Computed values

r²SCAN on r²SCAN+rVV10 geometries predicts that a surface W atom (bonded to 10 W, and to C and O of the adsorbate; 0.1 Å above the adsorbate-free surface's top heavy atom) beside the adsorbed product of the step Cu(acac)2 → Cu(acac)* + acac* on clean W(110) surface (at a coverage of 0.88/nm²) (remark: the product may have lower forms) has a Bader charge of W (ground state) of 0.33 e and a Bader charge of W (with the core hole, counting its charge) of -0.24 e.